crystal	symmetry	case	method	remark	result
ordered In0.375Ga0.625P	P3m1	-	GFN1-xTB (tight binding)	-	lowest zone-center optical phonon frequency (negative if imaginary) 28.52 cm-1
SnPb7	Pmm2	-	DFT-PBE	-	ΔHf 0.23 eV per atom
Pt4GeSi3	Cm	-	PET-OMat-S (machine-learned potential)	-	cell volume per atom 15.7 A^3/atom
Li4GeO4	P-1	-	rigid-ion Morse (force field)	-	compression modulus 69 GPa
Al2BN3	-	2D sheet, in-plane εxx = εyy = -2%	PBE+D3	-	lowest zone-center optical phonon frequency (negative if imaginary) 110.2 cm-1
ScHf2Nb	Pmm2	-1% equibiaxial strain in (001)	MS2	-	cell volume per atom 20.9 A^3/atom
TiSi6C7	R3m	uniaxially strained by +0.75% along [0001]	DFT-PBEsol	-	cell volume per atom 10.8 A^3/atom
ordered Mg0.5Zn0.5O	Pm	(001) in-plane biaxial strain of +1%, no out-of-plane cell relaxation	PET-OMat-S (machine-learned potential)	-	E_strained − E_unstrained 2.279 meV per atom; half-trace of the in-plane stress tensor (compression negative) 3.622 GPa
ordered Hf0.125Ti0.875Si0.875Ge0.125	Pm	-	DFT-r2SCAN	-	unit-cell edge length a 6.588 Å; cell parameter along the b axis 3.662 Å; cell length c 10.08 Å; D_calc 5.345 g/cm^3; nearest-neighbor distance averaged over all atoms 2.498 Å; lattice angle β of the conventional cell 90.31 degrees
Al2PAs	P3m1	-3% uniaxial strain along [0001]	DFT-PBEsol	-	unit-cell edge length a 3.960 Å; cell length c 6.266 Å; D_calc 3.119 g/cm^3; nearest-neighbor distance averaged over all atoms 2.376 Å; smallest first-neighbour distance of aluminum 2.346 Å; longest Al bond length in the first coordination shell 2.429 Å
In5NSb4	R3m	-	PW91	-	ΔHf 0.08 eV per atom
WSe3	P4/ncc	-	DFT-r2SCAN	doubtful: it includes the strain energy of another functional's geometry	ΔHf -0.14 eV per atom
Cs2IBr	P4/mmm	-	PET-MAD-S 1.6 (machine-learned potential)	-	single-crystal elastic constant C44 7.17 GPa; ν_VRH 0.224; longitudinal wave velocity of the polycrystalline aggregate 2.340 km s⁻¹; isotropic aggregate VS 1.396 km s⁻¹; Debye temperature from elastic constants 129.8 K
L12 NbCo3	-	-	CHGNet 0.3.0 (machine-learned potential)	-	compression modulus 211 GPa
Ba2BiNbO6	P4/mmm	-	SevenNet-l3i5 (machine-learned potential)	-	ΔHf -2.30 eV per atom
CsYO2	P63/mmc	P = 6 GPa	DFT-PBEsol	-	unit-cell edge length a 3.441 Å; cell length c 13.16 Å; D_calc 6.248 g/cm^3; nearest-neighbor distance averaged over all atoms 2.444 Å; smallest first-neighbour distance of cesium 2.947 Å; longest Cs bond length in the first coordination shell 2.947 Å